- hexagonal cesium samarium selenide (CsSmSe2) (space group P63/mmc): r²SCAN density 5.40 g/cm³, energy above competing phases -88 meV/atom
- monoclinic calcium cobalt oxide (CaCoO3) (space group P21/c): r2SCAN+U density 4.56 g/cm³, energy above competing phases 99 meV/atom
- tetragonal intermetallic LaMnZn (space group P4/nmm): r²SCAN density 6.11 g/cm³, cohesive energy 3.03 eV/atom, states at Fermi level 0.494 per eV per atom
- SrCu2O2 (space group I41/amd): r²SCAN density 5.61 g/cm³, cohesive energy 4.58 eV/atom [measured: density 5.51 g/cm³ (single crystal, direct density measurement)]
- monoclinic NiFeO(PO4) (space group C2/c): r2SCAN+U density 4.29 g/cm³
- triclinic Be2(HPO3)(H2PO2)2·H2O (space group P1): GGA-PBE density 1.44 g/cm³, energy above competing phases 17 meV/atom, cohesive energy 4.43 eV/atom
- orthorhombic cesium protactinium fluoride (Cs2PaF7) (space group Pmmn): r²SCAN density 4.56 g/cm³, energy above competing phases 28 meV/atom, cohesive energy 5.13 eV/atom
- Rh3CuGa2 (space group P-3m1): r²SCAN density 10.73 g/cm³, cohesive energy 4.88 eV/atom, states at Fermi level 0.44 per eV per atom